Computed values

When AgBa4Pt3 (#25) is calculated with r²SCAN, the absorption cross section per unit volume of a small sphere in water from 400 to 700 nm is 15 μm²/μm³ and the absorption cross section per unit volume of a small sphere in water from 700 to 1350 nm is 5.4 μm²/μm³.
When Pd2Sc3 (#127) is calculated with r²SCAN, the absorption cross section per unit volume of a small sphere in water from 400 to 700 nm is 23 μm²/μm³ and the absorption cross section per unit volume of a small sphere in water from 700 to 1350 nm is 5.4 μm²/μm³.
We ran r²SCAN on Pt4RhRu4 (#139) and found that its absorption cross section per unit volume of a small sphere in water from 400 to 700 nm is 6.6 μm²/μm³ and its absorption cross section per unit volume of a small sphere in water from 700 to 1350 nm is 1.5 μm²/μm³.
We ran r2SCAN+rVV10 on Bi3In4Pb (#140) and found that its absorption cross section per unit volume of a small sphere in water from 400 to 700 nm is 6.9 μm²/μm³ and its absorption cross section per unit volume of a small sphere in water from 700 to 1350 nm is 1.6 μm²/μm³.
When Hf2Pd3Sc (#74) is calculated with r²SCAN, the absorption cross section per unit volume of a small sphere in water from 400 to 700 nm is 28 μm²/μm³ and the absorption cross section per unit volume of a small sphere in water from 700 to 1350 nm is 6.4 μm²/μm³.
When GaPd2Ta (#123) is calculated with r²SCAN, the absorption cross section per unit volume of a small sphere in water from 400 to 700 nm is 20 μm²/μm³ and the absorption cross section per unit volume of a small sphere in water from 700 to 1350 nm is 5.5 μm²/μm³.
When Pd6BiTe (P4/mmm) is calculated with r²SCAN, the absorption cross section per unit volume of a small sphere in water from 400 to 700 nm is 15 μm²/μm³ and the absorption cross section per unit volume of a small sphere in water from 700 to 1350 nm is 4.5 μm²/μm³.
When As2CaLa2 (#127) is calculated with r2SCAN+rVV10, the absorption cross section per unit volume of a small sphere in water from 400 to 700 nm is 11 μm²/μm³ and the absorption cross section per unit volume of a small sphere in water from 700 to 1350 nm is 6.1 μm²/μm³.
We ran r²SCAN on BaMg2RhIn (P4/mmm) and found that its absorption cross section per unit volume of a small sphere in water from 400 to 700 nm is 14 μm²/μm³ and its absorption cross section per unit volume of a small sphere in water from 700 to 1350 nm is 8.8 μm²/μm³.
We ran r²SCAN on Ag3Mg5 (#140) and found that its absorption cross section per unit volume of a small sphere in water from 400 to 700 nm is 7.7 μm²/μm³ and its absorption cross section per unit volume of a small sphere in water from 700 to 1350 nm is 1.7 μm²/μm³.
We ran r²SCAN on Ni2CuZn3 (P4/mmm) and found that its absorption cross section per unit volume of a small sphere in water from 400 to 700 nm is 25 μm²/μm³ and its absorption cross section per unit volume of a small sphere in water from 700 to 1350 nm is 4.1 μm²/μm³.
We ran r²SCAN on Pd8Ga2Ge (Immm) and found that its absorption cross section per unit volume of a small sphere in water from 400 to 700 nm is 18 μm²/μm³ and its absorption cross section per unit volume of a small sphere in water from 700 to 1350 nm is 4.6 μm²/μm³.
When Pt2Si3 (#194) is calculated with r²SCAN, the absorption cross section per unit volume of a small sphere in water from 400 to 700 nm is 16 μm²/μm³ and the absorption cross section per unit volume of a small sphere in water from 700 to 1350 nm is 7.4 μm²/μm³.
When AlCo3Ge3Ni (#146) is calculated with r²SCAN, the absorption cross section per unit volume of a small sphere in water from 400 to 700 nm is 12 μm²/μm³ and the absorption cross section per unit volume of a small sphere in water from 700 to 1350 nm is 3.9 μm²/μm³.
We ran r²SCAN on GaLa2Ru2 (#15) and found that its absorption cross section per unit volume of a small sphere in water from 400 to 700 nm is 12 μm²/μm³ and its absorption cross section per unit volume of a small sphere in water from 700 to 1350 nm is 3.9 μm²/μm³.
When AgMgSnSe4 (Imma) is calculated with r2SCAN+rVV10, the absorption cross section per unit volume of a small sphere in water from 400 to 700 nm is 9.6 μm²/μm³ and the absorption cross section per unit volume of a small sphere in water from 700 to 1350 nm is 13 μm²/μm³.
We ran r²SCAN on BiLaO2Sc (#63) and found that its absorption cross section per unit volume of a small sphere in water from 400 to 700 nm is 13 μm²/μm³ and its absorption cross section per unit volume of a small sphere in water from 700 to 1350 nm is 18 μm²/μm³.
When Ag2Al2La (#129) is calculated with r²SCAN, the absorption cross section per unit volume of a small sphere in water from 400 to 700 nm is 26 μm²/μm³ and the absorption cross section per unit volume of a small sphere in water from 700 to 1350 nm is 6.8 μm²/μm³.
When Ca3AlN (Pm-3m) is calculated with r²SCAN, the absorption cross section per unit volume of a small sphere in water from 400 to 700 nm is 17 μm²/μm³ and the absorption cross section per unit volume of a small sphere in water from 700 to 1350 nm is 18 μm²/μm³.
We ran r²SCAN on Sr2Pd4GeSb3 (P-4m2) and found that its absorption cross section per unit volume of a small sphere in water from 400 to 700 nm is 33 μm²/μm³ and its absorption cross section per unit volume of a small sphere in water from 700 to 1350 nm is 6.0 μm²/μm³.
We ran r²SCAN on MoTaVW (#216) and found that its absorption cross section per unit volume of a small sphere in water from 400 to 700 nm is 11 μm²/μm³ and its absorption cross section per unit volume of a small sphere in water from 700 to 1350 nm is 4.6 μm²/μm³.
When Ag2Au3Pd (#11) is calculated with r²SCAN, the absorption cross section per unit volume of a small sphere in water from 400 to 700 nm is 26 μm²/μm³ and the absorption cross section per unit volume of a small sphere in water from 700 to 1350 nm is 4.0 μm²/μm³.
We ran r²SCAN on AgLa2Zr (#123) and found that its absorption cross section per unit volume of a small sphere in water from 400 to 700 nm is 17 μm²/μm³ and its absorption cross section per unit volume of a small sphere in water from 700 to 1350 nm is 3.7 μm²/μm³.
We ran r²SCAN on Y2Pt4InAl (P-3m1) and found that its absorption cross section per unit volume of a small sphere in water from 400 to 700 nm is 22 μm²/μm³ and its absorption cross section per unit volume of a small sphere in water from 700 to 1350 nm is 5.4 μm²/μm³.
We ran r²SCAN on Al6Ni (#63) and found that its absorption cross section per unit volume of a small sphere in water from 400 to 700 nm is 7.4 μm²/μm³ and its absorption cross section per unit volume of a small sphere in water from 700 to 1350 nm is 1.5 μm²/μm³.
When BiRu2Y5 (#140) is calculated with r²SCAN, the absorption cross section per unit volume of a small sphere in water from 400 to 700 nm is 15 μm²/μm³ and the absorption cross section per unit volume of a small sphere in water from 700 to 1350 nm is 5.5 μm²/μm³.
When AlFe3Ga (#166) is calculated with r²SCAN, the absorption cross section per unit volume of a small sphere in water from 400 to 700 nm is 17 μm²/μm³ and the absorption cross section per unit volume of a small sphere in water from 700 to 1350 nm is 4.7 μm²/μm³.
When Al3CZr3 (#227) is calculated with r²SCAN, the absorption cross section per unit volume of a small sphere in water from 400 to 700 nm is 11 μm²/μm³ and the absorption cross section per unit volume of a small sphere in water from 700 to 1350 nm is 6.5 μm²/μm³.
We ran r²SCAN on Ti3TaMn (C2/m) and found that its absorption cross section per unit volume of a small sphere in water from 400 to 700 nm is 10 μm²/μm³ and its absorption cross section per unit volume of a small sphere in water from 700 to 1350 nm is 4.3 μm²/μm³.
When AgGaNSr2 (#11) is calculated with r²SCAN, the absorption cross section per unit volume of a small sphere in water from 400 to 700 nm is 31 μm²/μm³ and the absorption cross section per unit volume of a small sphere in water from 700 to 1350 nm is 9.7 μm²/μm³.
We ran r²SCAN on Hf2MgPt9 (#123) and found that its absorption cross section per unit volume of a small sphere in water from 400 to 700 nm is 7.7 μm²/μm³ and its absorption cross section per unit volume of a small sphere in water from 700 to 1350 nm is 3.3 μm²/μm³.
We ran r²SCAN on Ba3Zn4 (Cmcm) and found that its absorption cross section per unit volume of a small sphere in water from 400 to 700 nm is 28 μm²/μm³ and its absorption cross section per unit volume of a small sphere in water from 700 to 1350 nm is 5.5 μm²/μm³.